Within r2SCAN+rVV10//rev-vdW-DF2, the reaction Ru(chd)(CO)3* + O* → Ru(cyclo[CH2CHCHCHCHCH])(CO)3* + OH* on Ru(10-15) precovered with 5.9 O per nm² (1.69 nm² cell, chd: 1,3-cyclohexadiene) (remark: the same calculation in rev-vdW-DF2 missed its lab check on clean surfaces' barriers; the layer rearranges into a higher form than its reference, and a lower one may exist; the search may have missed a lower arrangement of the layer; it binds differently on the clean surface; the clean surface's cell may differ in width) is found to have a transition-state energy relative to that on the clean surface, both referenced to the gas phase of 2.30 eV.
the reaction CH3CH(CH3)OH* → CH3C(CH3)OH* + H* on Rh(111) precovered with 1.9 (EtCp) per nm² (1.57 nm² cell) was studied in r2SCAN+rVV10//rev-vdW-DF2 (remark: the same calculation in rev-vdW-DF2 missed its lab check on clean surfaces' barriers; the slab's lower magnetic state isn't used; it binds differently on the clean surface; the clean surface's cell may differ in width), where its transition-state energy relative to that on the clean surface, both referenced to the gas phase equals 0.31 eV.
the bond scission step AlCl3* → AlCl2* + Cl* on the Al/Sc-terminated (111) facet of Al3Sc at an initial coverage of 7.7 Br* per nm² (1.16 nm² surface supercell) was studied in rev-vdW-DF2 (remark: this method missed its lab check on clean surfaces' barriers; the saddle has no imaginary mode on a rigid slab; it binds differently on the clean surface), where its transition-state energy relative to that on the clean surface, both referenced to the gas phase equals 2.29 eV.
Within r2SCAN+rVV10//rev-vdW-DF2, H transfer to the surface (SiHCl$_3$* → SiCl$_3$* + H*) on the Si-terminated Mo$_3$Si(110) slab with a preadsorbed C layer of 8.9 atoms nm⁻² (1.35 nm² cell) (remark: the same calculation in rev-vdW-DF2 missed its lab check on clean surfaces' barriers; the surface itself rearranges; may include a further rebuilding of the surface; it binds differently on the clean surface; the clean surface's value is doubtful) is found to have a transition-state energy relative to that on the clean surface, both referenced to the gas phase of 0.70 eV.
the reaction Co(tmeda)Cl2* → CoCl2* + tmeda* on Si-terminated CoSi2(111) precovered with 6.1 I per nm² (1.49 nm² cell, tmeda: tetramethylethylenediamine) was studied in r2SCAN+rVV10//rev-vdW-DF2 (remark: the same calculation in rev-vdW-DF2 missed its lab check on clean surfaces' barriers; the layer rearranges into a higher form than its reference, and a lower one may exist; the search may have missed a lower arrangement of the layer; getting through the layer probably has a higher barrier; it binds differently on the clean surface; the top lies below the separated reactants or products), where its transition-state energy relative to that on the clean surface, both referenced to the gas phase equals 1.30 eV.
Within RPBE//rev-vdW-DF2, CH$_3$OH* → CH$_3$O* + H* on acac-precovered Mo(321) (1.8 acac/nm²) (1.67 nm² cell, acac: acetylacetonate) (remark: the layer has a lower arrangement that the search missed; the clean surface's cell may differ in width) is found to have a transition-state energy relative to that on the clean surface, both referenced to the gas phase of 0.63 eV.
Within RPBE//rev-vdW-DF2, the step Si$_3$H$_8$* → SiH$_3$SiH$_2$SiH$_2$* + H* on Cp-precovered CoSi(100) (Co/Si termination, 1.9 Cp nm⁻²) (1.56 nm² cell) (remark: the clean surface's cell may differ in width; the clean surface's value is doubtful) is found to have a transition-state energy relative to that on the clean surface, both referenced to the gas phase of 0.80 eV.